{"compound": "ordered Sn2.5Ge0.5SiC", "space_group": "Cm", "method": "AM05", "mean density of states in a window of roughly ±0.4 eV centred on EF [states/eV per atom]": 0.093, "enthalpy of mixing ΔH_mix from the Imm2 end members Sn5GeSi4 and Sn5GeC4 [meV atom⁻¹]": 62.09}
{"compound": "Co6In2CN", "space_group": "Fm-3m", "method": "DFT (LDA)", "mean density of states in a window of roughly ±0.4 eV centred on EF [states/eV per atom]": 1.000, "largest local magnetic moment (spin contribution) [μB]": 0.000, "spin polarization around the Fermi energy [%]": -30.75}
{"compound": "ordered AlSn0.5Ge0.5Se1.5S0.5", "space_group": "Cm", "method": "DFT (LDA)", "mean density of states in a window of roughly ±0.4 eV centred on EF [states/eV per atom]": 0.263, "highest phonon frequency at q = 0 for the cell used in the calculation [1/cm]": 450.1}
{"compound": "HfZrCrN3", "space_group": "C2", "method": "DFT-r2SCAN", "mean density of states in a window of roughly ±0.4 eV centred on EF [states/eV per atom]": 0.281, "spin polarization around the Fermi energy [%]": 5.04, "highest phonon frequency at q = 0 for the cell used in the calculation [1/cm]": 643.5, "largest local magnetic moment (spin contribution) [μB]": 2.700}
{"compound": "V2HfWS8", "space_group": "Pmm2", "method": "rVV10", "mean density of states in a window of roughly ±0.4 eV centred on EF [states/eV per atom]": 0.475, "spin polarization around the Fermi energy [%]": 20.47, "Voigt–Reuss–Hill shear modulus [GPa]": 24.48, "E_Hill [GPa]": 63.17, "largest local magnetic moment (spin contribution) [μB]": 0.856, "νH": 0.290}
{"compound": "Ti3SiN2", "space_group": "P63/mmc", "system": "on the lattice of Ti3GeN2", "method": "DFT-PBEsol", "mean density of states in a window of roughly ±0.4 eV centred on EF [states/eV per atom]": 0.410}
{"compound": "MgYAgAu", "space_group": "I4/mmm", "method": "OFR2", "mean density of states in a window of roughly ±0.4 eV centred on EF [states/eV per atom]": 0.532, "enthalpy of mixing ΔH_mix from the P4/mmm end members MgYAu2 and MgYAg2 [meV atom⁻¹]": -9.483}
{"compound": "NbTi5C6", "space_group": "P-3m1", "method": "MS-B86bl", "mean density of states in a window of roughly ±0.4 eV centred on EF [states/eV per atom]": 0.206}
{"compound": "Cs2TaF4", "space_group": "Fmmm", "method": "DFT (LDA)", "mean density of states in a window of roughly ±0.4 eV centred on EF [states/eV per atom]": 0.674, "highest phonon frequency at q = 0 for the cell used in the calculation [1/cm]": 491.2}
{"compound": "CrWCu8", "space_group": "P2/m", "method": "optB88-vdW", "mean density of states in a window of roughly ±0.4 eV centred on EF [states/eV per atom]": 0.544}
{"compound": "C15 TaCo2", "space_group": "Fd-3m", "method": "DFT-HSE06", "mean density of states in a window of roughly ±0.4 eV centred on EF [states/eV per atom]": 0.595, "spin polarization around the Fermi energy [%]": -21.68, "largest local magnetic moment (spin contribution) [μB]": 2.256}
{"compound": "Rh10SnPb", "space_group": "C2/m", "system": "+2% uniaxial strain along [100]", "method": "DFT-PBEsol", "mean density of states in a window of roughly ±0.4 eV centred on EF [states/eV per atom]": 1.250, "strain energy per atom [meV atom⁻¹]": 3.968, "stress along the uniaxial loading direction (positive for tension) [GPa]": 4.191}